Relaxed structures from a DFT study of an O vacancy near the interface of SiO2 on the polar faces of 4H-SiC (model 3)

They can include metastable forms and reference structures, such as a clean host or a free molecule. Learned potentials proposed many of the starting structures, and made any amorphous part.

A periodic cell (C182H16O123Si238, charge +2), relaxed in HSE06:
559
Lattice="10.6704 11.089 0 -11.524 11.089 0 -0.2774 0.1456 26.3739" pbc="T T T"
C 4.1 4.49 0.641
C 3.28 7.473 0.592
C 3.716 15.602 0.603
C 2.837 18.59 0.603
C -0.966 3.013 0.744
C 5.513 9.629 0.685
C -5.608 9.667 0.693
C -0.396 11.154 0.724
C -3.524 11.917 0.69
C 7.603 11.87 0.684
C -6.513 12.624 0.733
C 4.608 12.617 0.702
C 1.535 13.284 0.736
C -1.4 14.116 0.728
C -4.416 14.856 0.71
C 6.727 14.858 0.679
C 0.731 16.317 0.744
C 0.03 0.057 0.764
C 1.949 2.185 0.773
C 1.152 5.221 0.76
C -1.789 5.971 0.79
C -4.78 6.73 0.752
C 6.304 6.703 0.787
C 0.346 8.175 0.789
C -2.55 9.03 0.761
C 8.519 8.966 0.814
C -8.7 10.418 0.847
C 2.426 10.415 0.836
C -2.23 17.062 0.788
C -0.094 19.265 0.804
Si 3.301 13.851 1.232
Si -2.238 4.242 1.337
Si 2.858 5.74 1.293
Si -3.059 7.205 1.321
Si -6.095 7.949 1.309
Si 5.011 7.935 1.323
Si -3.937 10.213 1.346
Si -6.937 10.901 1.318
Si 4.205 10.884 1.287
Si -1.764 12.383 1.289
Si 9.34 12.354 1.291
Si 6.317 13.116 1.317
Si -7.829 13.844 1.279
Si 0.299 14.6 1.339
Si -2.687 15.343 1.33
Si -5.699 16.078 1.339
Si 5.439 16.078 1.308
Si 2.441 16.837 1.271
Si 0.722 3.498 1.36
Si -0.097 6.455 1.382
Si 2.047 8.655 1.376
Si -0.832 9.455 1.414
Si 7.182 10.172 1.371
Si -4.822 13.14 1.36
Si -0.533 17.55 1.376
Si -3.5 18.292 1.363
Si 1.592 19.758 1.397
Si -1.298 20.535 1.421
Si -9.912 11.638 1.642
Si 1.215 11.646 1.623
C 0.745 3.502 3.245
C -2.239 4.242 3.221
C 2.881 5.734 3.194
C -3.074 7.233 3.203
C -6.089 7.948 3.196
C 5.006 7.941 3.211
C -3.925 10.164 3.213
C 7.169 10.158 3.24
C -6.935 10.891 3.215
C 4.173 10.889 3.196
C -1.797 12.372 3.195
C 9.3 12.367 3.208
C -4.805 13.116 3.225
C 6.303 13.114 3.2
C -7.809 13.852 3.191
C 3.297 13.856 3.155
C 0.32 14.591 3.224
C -2.674 15.33 3.217
C -5.674 16.07 3.217
C 5.438 16.076 3.19
C 2.459 16.824 3.175
C -3.509 18.303 3.241
C -0.096 6.465 3.255
C 2.043 8.67 3.256
C -0.923 9.432 3.268
C -0.526 17.55 3.254
C 1.61 19.759 3.273
C -1.348 20.516 3.292
C -9.914 11.634 3.428
C 1.186 11.638 3.404
Si 2.453 4.005 3.848
Si -3.517 5.481 3.831
Si -4.375 8.436 3.839
Si 5.88 11.387 3.848
Si -3.089 13.607 3.846
Si 8.013 13.601 3.843
Si 5.014 14.348 3.817
Si -6.099 14.35 3.846
Si 2.033 15.095 3.827
Si -3.953 16.567 3.85
Si 4.158 17.307 3.831
Si 0.306 1.796 3.92
Si -0.531 4.739 3.871
Si 4.578 6.219 3.851
Si 1.612 6.949 3.88
Si -1.369 7.698 3.877
Si 6.723 8.432 3.857
Si -7.359 9.17 3.872
Si 3.746 9.173 3.868
Si 0.773 9.889 3.942
Si -2.219 10.66 3.868
Si 8.879 10.653 3.881
Si -5.227 11.387 3.853
Si -8.188 12.14 3.907
Si 2.925 12.142 3.882
Si -0.115 12.891 3.906
Si -0.961 15.83 3.863
Si 1.182 18.035 3.876
Si -1.8 18.787 3.888
Si 0.336 20.977 3.96
C 2.461 4.003 5.742
C -3.517 5.483 5.723
C 4.585 6.219 5.738
C -4.374 8.431 5.728
C 6.721 8.429 5.745
C -5.221 11.38 5.738
C 5.876 11.384 5.737
C -3.086 13.603 5.735
C 8.011 13.604 5.736
C -6.084 14.346 5.733
C 5.017 14.348 5.712
C 2.036 15.091 5.725
C -3.947 16.565 5.739
C 4.161 17.308 5.722
C 0.319 1.79 5.793
C -0.524 4.744 5.757
C 1.612 6.956 5.765
C -1.377 7.7 5.76
C -7.358 9.173 5.758
C 3.74 9.176 5.756
C 0.76 9.904 5.808
C -2.228 10.65 5.753
C 8.869 10.649 5.768
C -8.196 12.135 5.783
C 2.904 12.137 5.763
C -0.106 12.879 5.779
C -0.952 15.829 5.751
C 1.185 18.04 5.763
C -1.804 18.785 5.772
C 0.333 20.991 5.826
Si 6.298 13.112 6.348
Si 5.441 16.075 6.343
Si 0.757 3.515 6.393
Si -2.233 4.246 6.355
Si 2.887 5.723 6.383
Si -0.094 6.468 6.389
Si -3.088 7.204 6.362
Si -6.082 7.937 6.368
Si 5.015 7.938 6.376
Si 2.043 8.672 6.41
Si -0.953 9.418 6.408
Si -3.939 10.148 6.367
Si 7.157 10.149 6.374
Si -6.926 10.893 6.387
Si 4.174 10.896 6.381
Si -9.915 11.643 6.414
Si 1.186 11.645 6.4
Si -1.809 12.376 6.381
Si 9.286 12.374 6.388
Si -4.8 13.111 6.352
Si -7.785 13.864 6.38
Si 3.317 13.865 6.365
Si 0.333 14.606 6.383
Si -2.659 15.334 6.359
Si -5.659 16.075 6.358
Si 2.462 16.811 6.373
Si -0.522 17.555 6.39
Si -3.516 18.29 6.372
Si 1.614 19.758 6.414
Si -1.381 20.505 6.419
C -2.225 4.249 8.232
C -3.081 7.204 8.241
C -3.937 10.139 8.249
C -4.802 13.106 8.229
C 6.295 13.107 8.226
C 3.309 13.861 8.242
C -2.65 15.337 8.235
C -5.661 16.074 8.238
C 5.439 16.074 8.226
C 0.762 3.514 8.276
C 2.883 5.725 8.267
C -0.089 6.477 8.273
C -6.084 7.933 8.252
C 5.011 7.934 8.259
C 2.037 8.677 8.294
C -0.95 9.42 8.293
C 7.158 10.14 8.257
C -6.933 10.891 8.263
C 4.165 10.892 8.259
C -9.919 11.643 8.302
C 1.181 11.644 8.289
C -1.805 12.368 8.251
C 9.29 12.368 8.259
C -7.791 13.861 8.255
C 0.338 14.602 8.267
C 2.459 16.813 8.259
C -0.515 17.564 8.276
C -3.509 18.292 8.251
C 1.61 19.763 8.298
C -1.378 20.508 8.305
Si -3.94 3.752 8.828
Si -4.366 14.842 8.832
Si 2.041 2.282 8.923
Si -0.95 3.002 8.873
Si 4.153 4.489 8.889
Si 1.181 5.239 8.912
Si -1.796 5.979 8.874
Si -4.786 6.711 8.859
Si 6.31 6.713 8.867
Si 3.308 7.439 8.921
Si 0.332 8.196 8.94
Si -2.651 8.914 8.912
Si -5.65 9.656 8.878
Si 5.447 9.658 8.882
Si -8.639 10.401 8.917
Si 2.461 10.403 8.913
Si -0.531 11.147 8.924
Si 10.563 11.146 8.934
Si -3.513 11.87 8.855
Si 7.583 11.87 8.86
Si -6.52 12.625 8.871
Si 4.579 12.625 8.867
Si 1.617 13.372 8.913
Si -1.374 14.092 8.869
Si 3.728 15.577 8.881
Si 0.756 16.328 8.908
Si -2.222 17.068 8.878
Si 2.882 18.526 8.918
Si -0.096 19.284 8.946
Si -3.079 20.004 8.921
C -0.948 2.991 10.748
C -3.935 3.753 10.688
C -4.778 6.714 10.733
C -3.518 11.856 10.723
C 7.578 11.856 10.729
C 4.568 12.623 10.747
C -1.373 14.08 10.745
C -4.36 14.842 10.691
C -5.205 17.804 10.74
C -0.113 0.065 10.841
C 4.145 4.488 10.778
C 1.176 5.241 10.806
C -1.777 5.983 10.755
C 3.299 7.433 10.826
C -2.639 8.902 10.82
C -5.653 9.649 10.759
C 5.444 9.65 10.764
C -8.642 10.405 10.808
C 2.457 10.407 10.804
C -0.539 11.154 10.831
C -6.529 12.622 10.75
C -9.478 13.377 10.827
C 1.62 13.378 10.819
C 3.719 15.577 10.771
C 0.75 16.331 10.805
C -2.204 17.071 10.76
C 2.873 18.521 10.825
C -3.067 19.992 10.831
C 0.339 8.209 10.855
C -0.089 19.298 10.863
Si -2.216 4.246 11.298
Si -5.222 4.984 11.292
Si -4.8 13.109 11.269
Si 6.296 13.109 11.272
Si -2.641 15.335 11.3
Si -5.649 16.074 11.294
Si 0.739 3.516 11.406
Si -3.073 7.157 11.423
Si -6.072 7.918 11.378
Si 5.024 7.919 11.381
Si -3.94 10.136 11.37
Si 7.155 10.137 11.381
Si -6.926 10.89 11.382
Si 4.174 10.892 11.384
Si -9.917 11.648 11.437
Si 1.182 11.649 11.429
Si -1.855 12.381 11.415
Si 9.24 12.382 11.424
Si 0.314 14.606 11.402
Si -3.499 18.246 11.429
Si 2.87 5.703 11.468
Si -0.086 6.479 11.454
Si -9.046 8.697 11.487
Si 2.051 8.698 11.484
Si -0.945 9.436 11.5
Si -7.762 13.867 11.465
Si 3.336 13.868 11.46
Si 2.446 16.791 11.465
Si -0.513 17.566 11.457
Si -1.373 20.526 11.513
C -2.188 4.258 13.117
C -5.241 4.991 13.105
C -4.806 13.088 13.078
C 6.29 13.087 13.08
C -2.613 15.346 13.122
C -5.667 16.079 13.107
C -6.067 7.884 13.25
C -3.953 10.11 13.242
C 0.71 3.522 13.285
C -3.068 7.108 13.347
C 5.029 7.883 13.252
C 7.142 10.11 13.254
C -6.906 10.884 13.265
C 4.194 10.886 13.268
C -9.914 11.682 13.32
C 1.181 11.683 13.311
C -1.912 12.393 13.341
C 9.184 12.394 13.35
C 0.283 14.613 13.283
C 2.862 5.68 13.424
C -0.061 6.492 13.371
C -9.013 8.726 13.423
C 2.083 8.727 13.418
C -7.726 13.873 13.444
C 3.371 13.874 13.439
C 2.438 16.769 13.423
C -0.489 17.579 13.377
C -3.495 18.196 13.352
C -0.938 9.461 13.456
C -1.365 20.552 13.473
Si -5.198 11.421 13.744
Si 0.24 1.8 13.835
Si -2.815 2.66 13.843
Si 4.63 6.142 13.842
Si -4.354 8.352 13.821
Si 6.742 8.351 13.828
Si 5.902 11.425 13.764
Si -0.186 12.89 13.827
Si -3.241 13.747 13.84
Si 4.206 17.232 13.841
Si -0.584 4.765 13.873
Si -3.56 5.267 13.86
Si -8.16 12.115 13.914
Si 2.936 12.115 13.908
Si -5.875 14.393 13.869
Si 5.225 14.394 13.871
Si -1.009 15.854 13.881
Si -3.987 16.357 13.86
Si 2.39 3.918 14.029
Si 1.649 7.002 14.024
Si -1.382 7.687 13.996
Si -7.238 9.162 13.951
Si 3.858 9.163 13.95
Si -2.312 10.659 13.965
Si 8.78 10.662 13.988
Si 1.966 15.007 14.023
Si 1.222 18.089 14.021
Si -1.809 18.776 14.004
Si -10.287 9.998 14.065
Si 0.808 9.997 14.05
C -3.934 3.736 15.083
C -4.361 14.821 15.083
O 0.1 1.869 15.448
O -4.383 8.259 15.448
O -5.072 11.63 15.364
O 6.034 11.646 15.379
O -0.337 12.967 15.44
O -0.89 4.835 15.504
O -6.249 5.95 15.454
O 4.84 5.932 15.454
H -1.402 7.663 15.479
O 6.707 8.24 15.453
O -8.093 11.929 15.54
O 2.993 11.927 15.532
O -1.314 15.923 15.521
H -1.829 18.742 15.487
O -6.864 9.135 15.586
O 4.231 9.137 15.583
O -2.624 10.656 15.605
O 8.463 10.666 15.622
O 2.055 3.642 15.662
O 1.763 7.205 15.663
O -10.074 10.249 15.714
O 1.006 10.248 15.698
O 1.629 14.73 15.659
O 1.331 18.288 15.662
H -3.929 3.73 16.168
H -4.359 14.825 16.167
Si -3.98 11.062 16.395
Si 7.117 11.086 16.439
Si 1.02 2.657 16.506
Si -5.541 8.73 16.47
Si 5.553 8.734 16.471
Si 0.599 13.739 16.496
Si -9.125 11.266 16.592
Si 1.963 11.255 16.577
Si 4.687 6.049 17.041
Si 4.277 17.133 17.045
Si -0.587 4.887 17.084
Si -0.994 15.965 17.099
Si 1.846 6.77 17.216
Si 1.431 17.854 17.21
O -4.787 9.941 17.259
O 6.301 9.935 17.26
O 1.275 12.536 17.319
O -9.809 12.551 17.331
O -3.596 12.273 17.4
O 0.015 3.443 17.499
O 0.567 5.896 17.494
O 3.16 5.887 17.481
O -5.87 7.521 17.491
O 5.215 7.518 17.485
O 7.499 12.252 17.469
O -0.398 14.518 17.508
O 0.155 16.977 17.507
O 2.745 16.978 17.476
O 2.688 10.53 17.815
O -8.383 10.551 17.833
O -6.054 15.929 17.765
O 5.053 15.927 17.762
O -1.781 5.485 18.014
O -2.17 16.514 18.084
O 1.813 7.854 18.42
O 1.398 18.945 18.408
Si -3.956 12.757 18.847
Si 7.165 12.733 18.948
O -4.54 14.238 18.998
O 6.569 14.232 18.962
Si -5.848 15.2 19.174
Si 5.264 15.155 19.156
Si -1.465 6.253 19.428
O -0.6 7.642 19.444
Si -8.482 10.507 19.441
Si 2.543 10.533 19.422
Si -1.904 17.323 19.483
O -0.975 18.661 19.496
O 3.998 14.247 19.6
O -7.077 14.257 19.635
Si 0.904 8.205 19.722
O -4.872 11.709 19.672
O 6.096 11.754 19.687
O -2.514 12.825 19.688
Si 0.521 19.269 19.736
O 1.124 9.822 19.847
O 8.546 12.717 19.794
O -7.192 9.612 19.904
O 3.795 9.633 19.933
O -9.882 9.787 19.892
O -2.914 6.641 20.02
O -3.358 17.786 19.982
O -8.388 11.983 20.132
O 2.573 12.029 20.069
O -5.136 5.176 20.297
O -0.659 5.161 20.331
O -5.534 16.306 20.299
O 5.86 7.886 20.466
O -1.231 16.2 20.488
O -5.194 7.814 20.579
Si 3.381 13.266 20.739
Si -4.773 17.665 20.738
Si -4.317 6.469 20.779
Si -7.636 13.257 20.789
Si -6.287 8.908 21.038
Si 4.76 8.942 21.026
O 1.368 7.612 21.172
Si -2.598 12.985 21.237
O 0.988 18.644 21.168
Si -5.189 11.635 21.259
Si 5.829 11.694 21.292
Si 8.586 12.817 21.397
O 4.559 12.627 21.647
O -6.354 12.663 21.628
O -5.437 10.132 21.74
O 5.564 10.162 21.744
O 2.449 14.157 21.728
O -1.733 3.237 21.825
Si -0.716 4.487 21.79
O -8.517 14.1 21.832
O -1.584 13.924 21.921
Si -1.094 15.533 21.935
O 3.826 8.097 22.029
O 9.67 11.813 22.033
O -3.774 12.24 21.96
O 7.136 12.357 21.982
O 2.786 5.667 22.097
O -7.274 8.202 22.083
O 2.523 16.82 22.119
Si 2.481 7.25 22.293
O -4.447 17.475 22.313
Si 2.091 18.374 22.317
O 0.713 4.065 22.378
O -3.973 6.216 22.353
Si 2.298 4.223 22.637
Si 1.977 15.395 22.643
O 0.354 15.463 22.565
O -1.369 5.604 22.76
O -2.154 16.191 22.913
O -2.409 9.534 23.3
O 8.737 9.701 23.287
Si -2.816 5.813 23.394
Si -3.387 17.07 23.44
Si 9.482 11.126 23.474
O 2.05 7.567 23.863
O 1.584 18.689 23.859
O -11.242 11.082 24.136
O -2.733 18.375 24.105
O 2.633 4.186 24.235
O -0.248 10.902 24.243
O 2.403 15.27 24.207
Si -3.221 8.554 24.325
O -3.138 4.639 24.419
O -2.639 7.109 24.356
Si -1.788 10.53 24.429
Si -3.398 19.803 24.409
O -4.771 8.679 24.544
O -2.613 11.862 24.526
O 8.578 11.999 24.485
O 6.53 8.52 24.579
O -4.267 13.64 24.638
O 4.97 15.429 24.602
O -4.074 16.248 24.618
O 4.027 9.028 24.683
O -7.224 9.186 24.713
O 6.029 10.988 24.661
O -5.238 11.197 24.699
O 6.482 13.419 24.717
O -6.361 15.033 24.676
O 4.089 6.331 24.776
O 3.644 17.565 24.78
Si 3.859 4.764 25.148
Si 3.203 7.675 25.056
Si -7.967 7.771 25.076
Si 3.556 15.977 25.124
Si 5.442 9.586 25.214
Si -5.821 9.763 25.231
Si 7.135 12.049 25.212
Si -4.045 12.179 25.244
Si 6.368 14.926 25.204
Si -4.857 15.004 25.252
O -2.496 9.395 25.623
Si -10.712 11.502 25.591
Si 0.459 11.505 25.598
O 1.367 1.976 25.747
O 0.947 13.077 25.691
O -9.368 10.563 25.815
O 1.785 10.566 25.786
O -2.911 20.437 25.804
H -1.205 3.183 26.021
H 0.827 5.354 26.036
H -5.073 6.859 26.033
H 4.347 12.74 25.978
H -6.802 12.766 26.01
H -1.647 14.287 26.005
H 0.398 16.46 26.021
H -2.013 6.097 26.077
H 6.047 6.837 26.068
H 0.09 8.31 26.066
H -2.475 17.23 26.072
H -0.37 19.431 26.082
